First-principles data

formula, symmetry, case, method, result, expt.
In, Im-3m, "(110) surface, 16.2 Å film", DFT (PBE), γ_surf 0.29 J/m^2, In (I4/mmm): mean surface energy = 0.63 J/m² (generally measured just below melting point)
molybdenum sulfide selenide, "C2/m, monoclinic", -, r2SCAN+D3(BJ), atomic volume 19.2 Å³ per atom, -
Cs2SnI6, Fm-3m, "Te substituting for I, 1 in 24", DFT (PBE), mean nearest-neighbor distance dNN of the dopant site 2.854 Å; atomic volume change ΔΩ/Ω0 -1.431 %, -
Ti₄MgCaO₈, "Amm2, orthorhombic", -, MACE-MPA-0 (machine-learned potential), formation energy per atom -3.02 eV atom⁻¹, -
InGaAsSb, "Pmm2, orthorhombic", "neutral antisite arsenic on the antimony sublattice (AsSb), calculated in a cell of 32 atoms", DFT (PBEsol), mean outward displacement of first-shell atoms from the defect site -0.133 Å; max. displacement of host atoms 0.136 Å, -
SnPb₂SSe₂, "P3m1, trigonal", -, HSE06 hybrid DFT, calculated E_gap 0.57 eV, -
nickel monosilicide, -, "film with its surfaces parallel to the (001) planes, around 9 angstroms thick, outermost nickel swapped out for iridium", DFT (PBEsol), E_vac − EF 4.91 eV, -
orthorhombic silicon disulfide, -, "neutral antisite sulfur on the silicon sublattice (SSi), supercell of 36 atoms, under sulfur-rich conditions", MACE-MPA-0+D3(BJ) (machine-learned potential), formation energy E_f 1.77 eV, -
Mg3ZnSe4, R-3m, -, DFT (PBEsol), incompressibility 69 GPa, -
wurtzite boron phosphide, -, "(10-10) facet, slab thickness = 5.5 Å", HSE06+D3(BJ), E_vac − E_VBM 5.94 eV, -
L10 FePt, -, "(110) facet, slab thickness = 3.8 Å", DFT (PBEsol), E_vac − EF 5.10 eV, -
NiAs-type chromium antimonide, -, -, DFT (PBE), magnetization M 1.40 μ_B/atom, -
rutile tin dioxide, -, "(100) facet, slab thickness = 4.8 Å", PBE+D3, conduction band minimum below the vacuum level 6.69 eV, SnO2 (P42/mnm): electron affinity = 4.8 eV
barium, "Im-3m, cubic", -, DFT (PBEsol), density of states within about 0.4 eV of the Fermi energy 1.405 states/eV per atom; isotropic shear modulus μ (Hill approximation) 6.33 GPa; isotropic Young's modulus in the Voigt–Reuss–Hill (VRH) scheme 15.47 GPa; elastic stiffness constant C11 12.76 GPa; elastic stiffness constant C12 7.52 GPa; elastic stiffness constant C44 11.27 GPa, "shear modulus = 5 GPa, Young's modulus = 12.4 GPa (BCC, 298 K), C11 = 12.6 GPa (single crystal), C12 = 8 GPa (single crystal), C44 = 10 GPa (bcc)"
NiFeB, "Fmmm, orthorhombic", "(110) facet, slab thickness = 7.1 Å", DFT (PBEsol), magnetization M 0.71 μ_B/atom, -
hcp copper, "P6₃/mmc, hexagonal", "(10-10) facet, slab thickness = 6.6 Å", DFT (PBEsol), density of states within about 0.2 eV of the Fermi energy 0.374 states/eV per atom, -